LDA predicts that a sheet of CoPS3 (space group C2/m) (2 layers) has an ionization energy of 5.13 eV.
HSE06 gives a (311) slab of K-Pt compound K₂Pt (space group Fm-3m) (11.3 Å film) an ionization energy of 3.40 eV.
HSE06 predicts that the (010) surface of Na2CrF4 (space group P21/c) (14.0 Å film) has an ionization energy of 4.29 eV.
PBEsol gives the (11-20) RbNaTeBr₆ surface (space group P312) (11.0 Å film) an ionization energy of 5.97 eV.
HSE06 predicts that the (010) ordered In₀.₂Ga₀.₈As surface (space group Cm) (8.1 Å film) has an ionization energy of 5.37 eV.
PBEsol predicts that the (11-20) surface of CdGeTeO6 (space group P312) (10.1 Å film) has an ionization energy of 7.32 eV.
HSE12s predicts that a (010) slab of calcium manganese phosphide Ca₅MnP₄ (space group Cm) (8.1 Å film) (remark: not the ground state) has an ionization energy of 3.28 eV.
r2SCAN gives the (100) Cs₂NbSeCl₅ surface (space group I4mm) (10.9 Å film) an ionization energy of 6.50 eV.
AM05 predicts that the (100) surface of MgZn2O3 (space group Pmn21) (9.7 Å film) has an ionization energy of 5.39 eV.
LDA gives the (010) surface of Ga2AlPAs2 (space group Imm2) (11.9 Å film) an ionization energy of 5.35 eV.
HSE12+SOC gives a (100) slab of yttrium bismuth vanadium oxide YBiV₂O₈ (space group I-4m2) (7.2 Å film) an ionization energy of 8.37 eV.
HSE06 gives the (001) BaAg₂GeS₄ surface (space group I222) (11.9 Å film) an ionization energy of 5.69 eV.
HSE06 gives the (110) surface of CdSbO2Cl (space group P21/m) (6.6 Å film) an ionization energy of 7.06 eV.
r²SCAN+D3(BJ) predicts that a sheet of Bi2Sb4SeTe8 (space group C2/m) (1 layer) has an ionization energy of 5.14 eV.
rVV10 predicts that a sheet of CdI2-type SiS2 (space group P-3m1) (2 layers) has an ionization energy of 6.62 eV.
HISS gives a (001) slab of protactinium chloride PaCl₄ (space group I4₁/amd) (11.2 Å film) an ionization energy of 7.12 eV.
r2SCAN predicts that the (010) surface of Ba2GaSnAs (space group P21/m) (6.9 Å film) has an ionization energy of 3.40 eV.
PBEsol gives the (010) Si₂CGe surface (space group Cm) (8.3 Å film) an ionization energy of 4.74 eV.
LDA gives the (110) surface of Cs3BP2 (space group C2/c) (19.8 Å film) an ionization energy of 2.19 eV.
PBEsol predicts that the (110) surface of Lu2Ge2O7 (space group C2/m) (5.4 Å film) has an ionization energy of 6.79 eV.
HSE06 predicts that the (110) MgSO₄ surface (space group I4₁/amd) (11.6 Å film) has an ionization energy of 9.25 eV.
HSE06 predicts that a (110) slab of strontium scandium copper telluride SrScCuTe₃ (space group Cmcm) (4.0 Å film) has an ionization energy of 5.13 eV.
r²SCAN+rVV10 predicts that the (100) surface of Sn2Si5 (space group C2/m) (16.4 Å film, hydrogen-capped) has an ionization energy of 4.51 eV.
WC predicts that a (100) slab of rubidium gallium iodide Rb₄GaI₅ (space group I4) (11.2 Å film) has an ionization energy of 4.91 eV.